DFT results

r²SCAN run on AlB2-type yttrium diboride finished: contrast of the reflectance between polarisations at 250 nm = 8 points